Computed values

Crystal & Space group & Case & Theory & Remark & CBM effective mass [m₀] \\
\hline
LiCdI3 & C2/m & - & r2SCAN-L & - & 0.41 \\
Cs2PdTeO6 & P-3m1 & - & r²SCAN & - & 4.33 \\
KBiSTe & R3m, rhombohedral & - & r²SCAN & - & 0.20 \\
NaCN$_{4}$H$_{3}$O & Pmma, orthorhombic & two-dimensional crystal, 1L & rev-vdW-DF2 & - & 1.16 \\
RbIBr$_{2}$ & C2/m, monoclinic & - & r²SCAN & - & 0.88 \\
TlNbOBr4 & C2 & - & optB88-vdW & - & 0.89 \\
SrGeF6 & Fm-3m & - & r²SCAN & - & 0.64 \\
Cs2SrSe2O8 & R-3m & - & PBEsol & - & 0.50 \\
InAl$_{4}$PSb$_{4}$ & I-4, tetragonal & - & r²SCAN & - & 0.31 \\
RbTl$_{2}$ClBr$_{2}$ & Cm, monoclinic & - & r²SCAN & - & 0.55 \\
Mg$_{2}$HgZnS$_{4}$ & P3m1, trigonal & - & PBEsol+D3(BJ) & - & 0.17 \\
MgAsP & Pna2$_{1}$, orthorhombic & - & PBEsol & - & 0.48 \\
SnHg$_{3}$Se$_{4}$ & Pmn2$_{1}$, orthorhombic & - & rev-vdW-DF2 & - & 0.31 \\
Bi3Sb3S4Te5 & P1 & - & r2SCAN+D3(BJ) & - & 0.23 \\
CsAsF$_{4}$ & C2, monoclinic & - & HSE06 & - & 1.28 \\
Cu$_{2}$ZnI$_{4}$ & I-42m, tetragonal & - & MS-PBEl & - & 0.26 \\
CdAt$_{2}$ & R-3m, rhombohedral & - & r2SCAN+D3(BJ) & doubtful & 0.14 \\
Ga$_{2}$SiGeO$_{6}$ & P31m, trigonal & - & LDA & - & 0.31 \\
CrAsSe & P2$_{1}$3, cubic & - & PBEsol & - & 0.39 \\
H3OBr & R3m & sheet, 1 layer & r2SCAN+D3(BJ) & - & 0.52 \\
Ag$_{2}$PdSnF$_{8}$ & P-1, triclinic & - & r²SCAN & doubtful & 3.56 \\
Ca$_{4}$Zn$_{2}$Cd$_{2}$As$_{3}$P & Pm, monoclinic & - & r²SCAN & - & 0.33 \\
TiSnPtS$_{6}$ & Cm, monoclinic & two-dimensional crystal, 1L & rVV10 & doubtful & 1.99 \\
KAg3ZrSeS3 & R3m & - & MS-PBEl & - & 0.32 \\
Zn$_{2}$HfGeO$_{6}$ & R3, rhombohedral & - & LDA & - & 0.32 \\
K$_{3}$RbAuBr$_{2}$Cl & Pm, monoclinic & - & HLE17 & - & 0.86 \\
Rb$_{6}$TeSe$_{5}$ & P31m, trigonal & - & vdW-DF2 & - & 0.42 \\
AgCuAl$_{2}$Se$_{4}$ & Amm2, orthorhombic & - & HSE06 & - & 0.17 \\
SnTeS$_{4}$ & Pmn2$_{1}$, orthorhombic & two-dimensional crystal, 2-layer slab & HISS & doubtful & 0.41 \\
MoTlOI$_{4}$ & C2, monoclinic & - & r2SCAN+rVV10 & not the ground state & 0.71 \\
BiSbS$_{2}$I$_{2}$ & Pmn2$_{1}$, orthorhombic & - & LDA & - & 0.32 \\
AlGa$_{3}$O$_{4}$ & C2, monoclinic & - & HSE06 & - & 0.33 \\